MoP (molybdenum phosphide) (space group P-6m2), vacancy-assisted Bi migration, on P's site, paired with a vacancy of P; PBEsol on r²SCAN geometries (remark: the same calculation in r2SCAN missed its lab check); Ea for diffusion at constant cv: 2.39 eV